DFT results

[r2SCAN+rVV10] α-cristobalite SiO2(101) with 4.9 single silanols per nm², inhibitor layer of (dimethylamino)trimethylsilane (bound by SiMe3(NMe2) + H* → SiC3H9* + C2H7N), 1.63 nm² cell (remark: this method missed its lab check on layers' densities and losses): saturation coverage, until sites run out or further molecules gain over 0.5 eV less than the first = 2.5 molecules per nm²
[optB88-vdW//r2SCAN+rVV10] amorphous HfO2 with 6.7 OH per nm², inhibitor layer of diethyl disulfide (bound by Et2S2 → Et2S2*), 1.19 nm² cell (remark: r2SCAN+rVV10 missed its lab check on layers' densities and losses; one more molecule would fit; one patch of a glass that a learned potential made; this layer may not form): saturation coverage, until sites run out or further molecules gain over 0.5 eV less than the first = 0.8 molecules per nm²
[r2SCAN+rVV10] a-TiO2 slab with 4.1 surface OH per nm², inhibitor layer of pyridine (bound by pyridine + H* → C5H6N*), simulation cell cross-section 1.46 nm² (remark: this method missed its lab check on layers' densities and losses; one more molecule would fit; one patch of a glass that a learned potential made): saturation coverage, until sites run out or further molecules gain over 0.5 eV less than the first = 1.4 molecules per nm²
[optB88-vdW//r2SCAN+rVV10] bare Mo(110), inhibitor layer of aniline (bound by aniline → C6H6N* + ½ H2), 1.54 nm² cell (remark: r2SCAN+rVV10 missed its lab check on layers' densities and losses): saturation coverage, until sites run out or further molecules gain over 2.0 eV less than the first = 2.6 molecules per nm²
[ωB97M-V//r2SCAN+rVV10] amorphous Al2O3 with 7.2 OH per nm², inhibitor layer of FC6H4NH2 (bound by FC6H4NH2 + OH* → C6H5NF* + H2O), 1.11 nm² cell (remark: r2SCAN+rVV10 missed its lab check on layers' densities and losses; one patch of a glass that a learned potential made; the full layer is unfavourable at 200 °C and 100 Pa; the slab has a lower form): saturation coverage, until sites run out or further molecules gain over 0.5 eV less than the first = 4.5 molecules per nm²
[RPBE//r2SCAN+rVV10] bare Ru(0001), inhibitor layer of hexamethyldisilazane (bound by SiMe3(NHSiMe3) → Si2C6H18N* + ½ H2), 1.57 nm² cell (remark: r2SCAN+rVV10 missed its lab check on layers' densities and losses): saturation coverage, until sites run out or further molecules gain over 0.9 eV less than the first = 1.9 molecules per nm²
[optB88-vdW//r2SCAN+rVV10] Cu2O(100) with 5.6 bridging OH/nm² (model of native copper oxide), inhibitor layer of (dimethylamino)trimethylsilane (bound by SiMe3(NMe2) + H* → SiC3H9* + C2H7N), simulation cell cross-section 1.43 nm² (remark: r2SCAN+rVV10 missed its lab check on layers' densities and losses): saturation coverage, until sites run out or further molecules gain over 0.5 eV less than the first = 2.8 molecules per nm²
[rev-vdW-DF2//r2SCAN+rVV10] W (110), bare, inhibitor layer of iodoethane (bound by EtI → C2H4* + I* + ½ H2), simulation cell cross-section 1.48 nm² (remark: r2SCAN+rVV10 missed its lab check on layers' densities and losses; the first product reacted further): saturation coverage, until sites run out or further molecules gain over 1.7 eV less than the first = 2.7 molecules per nm²
[rev-vdW-DF2//r2SCAN+rVV10] bare Cu(111), inhibitor layer of pivalic acid (bound by tBuCOOH → C5H9O2* + ½ H2), 1.48 nm² cell (remark: r2SCAN+rVV10 missed its lab check on layers' densities and losses): saturation coverage, until sites run out or further molecules gain over 0.6 eV less than the first = 3.4 molecules per nm²
[ωB97M-V//r2SCAN+rVV10] a-Si3N4 surface bearing 4.3 NH2 groups and 4.3 NH groups per nm², inhibitor layer of (3-aminopropyl)triethoxysilane (bound by APTES → SiC9H22NO3* + H*, opening a bond of the surface), simulation cell cross-section 1.16 nm² (remark: r2SCAN+rVV10 missed its lab check on layers' densities and losses; one patch of a glass that a learned potential made; sensitive to the site; the slab has a lower form; this layer may not form): saturation coverage, until sites run out or further molecules gain over 0.5 eV less than the first = 1.7 molecules per nm²
[rev-vdW-DF2//r2SCAN+rVV10] dimerized Si(100)-(2×1) surface saturated with one Cl atom per dimer atom, inhibitor layer of butanethiol (bound by BuSH + Cl* → C4H9S* + HCl), simulation cell cross-section 1.18 nm² (remark: r2SCAN+rVV10 missed its lab check on layers' densities and losses; the full layer is unfavourable at 200 °C and 100 Pa; this layer may not form): saturation coverage, until sites run out or further molecules gain over 0.5 eV less than the first = 6.8 molecules per nm²
[optB88-vdW//r2SCAN+rVV10] bare TiN(100) surface, inhibitor layer of 1,2-ethanedithiol (bound by ethanedithiol → C2H5S2* + ½ H2), simulation cell cross-section 1.78 nm² (remark: r2SCAN+rVV10 missed its lab check on layers' densities and losses): saturation coverage, until sites run out or further molecules gain over 0.9 eV less than the first = 3.4 molecules per nm²